Compound, Space group, System, Theory, Remark, Result
Fe3Pt6MnNi2, C2/m, -, r2SCAN, not the ground state, density of states within about 0.4 eV of the Fermi energy 0.646 states/eV per atom; spin polarization near EF -58.29 %; Voigt–Reuss–Hill shear modulus 89.57 GPa; VRH-averaged elastic modulus E 236.1 GPa; maximum site-projected spin moment 4.045 μ_B; formation energy referenced to the P4/mmm phases of FePt2Ni and FePt2Mn 12.54 meV atom⁻¹
Ag, -, "substitutional Al, substituted fraction x = 1/27", HSE06, doubtful, density of states within about 0.4 eV of the Fermi energy 0.292 states/eV per atom
BaPd6Sb4 (barium palladium antimonide), P-6m2, "neutral Sb on the Pd site (6-fold site), 33-atom simulation cell", HSE06, -, density of states within about 0.4 eV of the Fermi energy 0.325 states/eV per atom
Ti8C4N3O, R-3m, "neutral native O interstitial, 32-atom simulation cell", SCAN, -, density of states within about 0.4 eV of the Fermi energy 0.319 states/eV per atom
Mg3Ag2Al7 intermetallic, R-3m, "neutral Al on the Ag site, 48-atom simulation cell", r2SCAN, -, density of states within about 0.4 eV of the Fermi energy 0.319 states/eV per atom
Mg2Ga5 intermetallic, I4/mmm, "Mg-site Cu, substituted fraction x = 1/12", r2SCAN+SOC, -, density of states within about 0.4 eV of the Fermi energy 0.246 states/eV per atom
Y3Pt2Ni intermetallic, P4/mmm, "Ni-site Cu, Cu doping level: 11.1%", PBEsol, "doubtful: the k-mesh, or the interpolation on it, may be too coarse", density of states within about 0.4 eV of the Fermi energy 0.587 states/eV per atom
Mn4Ir2Rh4Pt2Al3Ga, Fmm2, -, PBEsol, -, density of states within about 0.4 eV of the Fermi energy 0.385 states/eV per atom; spin polarization near EF 40.07 %; maximum site-projected spin moment 3.631 μ_B; formation energy referenced to the P-4m2 phases of Mn2IrRh2PtAl2 and Mn2IrRh2PtGa2 -0.595 meV atom⁻¹
NbW2MoB4 (niobium tungsten molybdenum boride), Amm2, "B-site Ga (site 1 of 3), substituted fraction x = 1/12", PBEsol, -, density of states within about 0.4 eV of the Fermi energy 0.391 states/eV per atom
Ti5Sn4 intermetallic, P63/mcm, -, r2SCAN, -, density of states within about 0.4 eV of the Fermi energy 0.712 states/eV per atom
MgZnSn intermetallic, Cmc21, "Zn-site Co, substituted fraction x = 1/8", r2SCAN, -, density of states within about 0.4 eV of the Fermi energy 0.275 states/eV per atom
Y2Pt6P (yttrium platinum phosphide), C2/m, "P-site S, S doping level: 16.7%", TM, -, density of states within about 0.4 eV of the Fermi energy 0.403 states/eV per atom
CsRbHgF6, P3m1, "neutral Cs interstitial, 27-atom cell", rMS-RPBEl, -, density of states within about 0.4 eV of the Fermi energy 0.564 states/eV per atom
MnRhSb (manganese rhodium antimonide), F-43m, "Sb-site Si, substituted fraction x = 1/8", r2SCAN, -, density of states within about 0.4 eV of the Fermi energy 0.583 states/eV per atom; spin polarization near EF 1.23 %; total magnetization of the cell 29.4 μ_B; maximum site-projected spin moment 4.239 μ_B
La2Ru2Zn intermetallic, Immm, -, BEEF-vdW, -, density of states within about 0.4 eV of the Fermi energy 0.766 states/eV per atom
SrIr2In2 intermetallic, I4/mmm, "In-site Al, substituted fraction x = 1/10", HSE06, -, density of states within about 0.4 eV of the Fermi energy 0.390 states/eV per atom
Ti6O (titanium oxide), C2/m, -, optB88-vdW, -, density of states within about 0.4 eV of the Fermi energy 0.946 states/eV per atom
Ta2WCN2, P3m1, "neutral vacant N site (next to 3 Ta and 3 W), 24-atom simulation cell", HSE06, -, density of states within about 0.4 eV of the Fermi energy 0.207 states/eV per atom
Hf2Nb2TiC5 (hafnium niobium titanium carbide), R-3m, -, r2SCAN, -, density of states within about 0.4 eV of the Fermi energy 0.234 states/eV per atom
Hf2TaMoSi2 (hafnium tantalum molybdenum silicide), Pmc21, "neutral Mo on the Hf site (9-fold site), 24-atom simulation cell", PBEsol, -, density of states within about 0.4 eV of the Fermi energy 0.383 states/eV per atom
Ti2Mo intermetallic, I4/mmm, "Ti-site Hf, substituted fraction x = 1/18", PBEsol, -, density of states within about 0.4 eV of the Fermi energy 1.448 states/eV per atom
Ti6PdIn intermetallic, Pm-3, -, r2SCAN, -, density of states within about 0.4 eV of the Fermi energy 1.190 states/eV per atom
NiAl2O4 (nickel aluminum oxide), I41/amd, "Ni-site Rh, substituted fraction x = 1/4", BEEF-vdW, -, density of states within about 0.4 eV of the Fermi energy 0.432 states/eV per atom; spin polarization near EF -75.78 %; total magnetization of the cell 8.99 μ_B; maximum site-projected spin moment 2.154 μ_B
PtAg3 intermetallic, Pm-3m, "Pt-site Cu, substituted fraction x = 1/8", v2-sregTM, -, density of states within about 0.4 eV of the Fermi energy 0.285 states/eV per atom
HfGe2 (hafnium germanide), C2/c, "Ge-site Sn (8-fold site), substituted fraction x = 1/20", r2SCAN+D3(BJ)-ATM, -, density of states within about 0.4 eV of the Fermi energy 0.269 states/eV per atom
BaCa2LaNi intermetallic, P4/mmm, "neutral vacant Ni site, 30-atom simulation cell", BLYP, -, density of states within about 0.4 eV of the Fermi energy 1.055 states/eV per atom
MgRh2BiO6 (magnesium rhodium bismuth oxide), R3, -, HSE06, "doubtful: the average over energy may be far from the value at the Fermi level itself, and can even change the other way", density of states within about 0.4 eV of the Fermi energy 0.241 states/eV per atom
α-NbPd3, -, "Pd-site Au (site 1 of 2), substituted fraction x = 1/27", HSE06, -, density of states within about 0.4 eV of the Fermi energy 0.363 states/eV per atom
In3Al2N3As2, Cm, "neutral vacant In site (site 1 of 3), 30-atom simulation cell", OFR2, -, density of states within about 0.4 eV of the Fermi energy 0.233 states/eV per atom
Cu2Ni2Zn4SiGe, P2/m, -, HSEsol, -, density of states within about 0.4 eV of the Fermi energy 0.199 states/eV per atom; formation energy referenced to the P2/m phases of CuNiZn2Ge and CuNiZn2Si -1.502 meV atom⁻¹
Cs2TaBr4I2, I4/mmm, -, HSE06, "doubtful: a missing or small moment may come from starting with too little spin, or none", density of states within about 0.4 eV of the Fermi energy 0.624 states/eV per atom
RhPt3Cu12 intermetallic, P4/mmm, -, PBEsol, -, density of states within about 0.4 eV of the Fermi energy 0.605 states/eV per atom; Voigt–Reuss–Hill shear modulus 58.68 GPa; VRH-averaged elastic modulus E 160.3 GPa; elastic stiffness c11 237.3 GPa; elastic stiffness c12 181.9 GPa; elastic stiffness c13 178.6 GPa